Computed values

1. Mo3Se4Te2 in P-3m1: HSE06 computed energy band gap 0.00 eV
2. beta-NaFeO2-type magnesium silicon nitride, -3% biaxial strain in the (100) plane: PBEsol CBM effective mass 0.37 m0
3. ordered Ge0.2Si0.8C in R3m: PET-MAD-S 1.6 (machine-learned potential) single-crystal elastic constant C44 150.8 GPa, Hill-averaged Poisson ratio 0.170, empirical-model Hv 25.86 GPa, polycrystalline longitudinal sound velocity 10.63 km s⁻¹, polycrystalline transverse sound velocity 6.700 km s⁻¹, elastic Debye temperature θ_D 997.4 K
4. PtSe2 (platinum(IV) selenide), two-dimensional (2D) nanosheet, +1.5% biaxial strain in its plane: PBE (remark: without LO-TO splitting) maximum zone-center phonon frequency (no LO-TO splitting) 222 1/cm
5. Ba2TiSnO6 in P4/mmm, +3% uniaxial strain along [001], other dimensions held: PBE average nearest-neighbor distance ⟨d_NN⟩ 2.209 Å, shortest bond length from Ba to its first coordination sphere 2.897 Å, maximum first-shell bond length around barium 2.950 Å
6. Hf2NbN3 in Immm: WC computed energy band gap 0.00 eV
7. V3Zn3B in Fd-3m: PBE magnetic moment per atom 0.00 Bohr magnetons per atom
8. ordered Sc0.5Ga0.5N in Pmc21: LDA volume per atom 12.4 Å³/atom